a-HfO₂ (6.7 OH/nm²), reaction Hf(NEtMe)4 → HfC12H32N4(H)* (in which the surface's O-H bond parts, with what it took from the surface in brackets; Hf(NEtMe)4 = tetrakis(ethylmethylamido)hafnium) at a full inhibitor layer of butylphosphonic acid (bound by BuPO3H2 + OH* → PC4H10O3* + H2O; 3.3 per nm²), less one molecule per cell,, 1.19 nm² periodic slab, gas held at 10 Pa by transition-state theory on rev-vdW-DF2//r2SCAN+rVV10 (remark: not checked against measurements; from a constrained structure, not a true saddle; one patch of a glass that a learned potential made; with estimated vibrations) => log10 of the reverse rate constant in s⁻¹ (250 °C) 7.0
a-SiO₂ surface terminated by 4.1 Si-CH₃ nm⁻², bis(cyclopentadienyl)ruthenium adsorbed, slab cell with a surface area of 1.45 nm² by transition-state theory on HSE06-D3(BJ)//r2SCAN+rVV10 (remark: not checked against measurements; one patch of a glass that a learned potential made; the slab may have a lower form) => Arrhenius activation energy of molecular desorption (250 °C) 0.50 eV, log10 of the rate constant of molecular desorption in s⁻¹ (150 °C) 10.2, log10 of the rate constant of molecular desorption in s⁻¹ (250 °C) 11.4, log10 of the rate constant of molecular desorption in s⁻¹ (350 °C) 12.2, log10 of the rate constant of molecular desorption in s⁻¹ (450 °C) 12.7
bare TiN(100) slab, diethylzinc adsorbed on a full inhibitor layer of aniline (bound by aniline → C6H6N* + ½ H2; 4.5 per nm²), less one molecule per cell,, 1.78 nm² periodic slab, gas held at 10 Pa by transition-state theory on optB88-vdW//r2SCAN+rVV10 (remark: not checked against measurements; its electronic state is in doubt; with estimated vibrations) => log10 of the equilibrium fractional coverage by the intact molecule, ignoring reactions (250 °C) -4.5
bare Ru(0001) slab, H2 adsorbed on a full inhibitor layer of benzaldehyde (bound by benzaldehyde → C7H5O* + ½ H2; 2.5 per nm²), slab cell with a surface area of 1.57 nm² by r2SCAN+rVV10 (remark: includes a rearrangement of the surface) => change in the cell's dipole moment on adsorption (positive if its positive end points outward) 0.02 e Å, change in work function on adsorption -0.03 eV, zero-point correction to the adsorption energy 0.14 eV, harmonic entropy of adsorption (250 °C, 1 bar) -119 J/(mol K)
bare W(110), reaction SiH2(NEt2)2 → SiH(NEt2)2* + H* (SiH2(NEt2)2 = bis(diethylamino)silane) at a full inhibitor layer of aniline (bound by aniline → C6H6N* + ½ H2; 2.7 per nm²), less one molecule per cell,, 1.48 nm² cell, gas at 10 Pa by transition-state theory on r2SCAN+rVV10 (remark: not checked against measurements; an unconfirmed saddle; with estimated vibrations) => Arrhenius activation energy of the reaction from the adsorbed state (250 °C) 0.01 eV, log10 of the prefactor of the reaction from the adsorbed state in s⁻¹ (250 °C) 13.1, log10 of the rate constant of the reaction from the adsorbed state in s⁻¹ (250 °C) 12.9, log10 of the reverse rate constant in s⁻¹ (250 °C) 12.6, log10 of the reaction probability per collision (250 °C) 0.0